Compound & Space group & Theory & Theoretical E_gap [eV] \\
\hline
SrMo2O5(SeO3)2 & P-1 & HSE06 & 3.69 \\